At the GGA-PBEsol level, random substitution of molybdenum by copper in molybdenum in Im$\bar{3}$m (12.0 defects per 100 lattice sites) shows a root mean square deviation (RMSD) of atomic positions from the lattice sites of 0.06 Å and a largest principal strain against the equal-volume perfect lattice in any cell, good to 2 points of 0.4 %.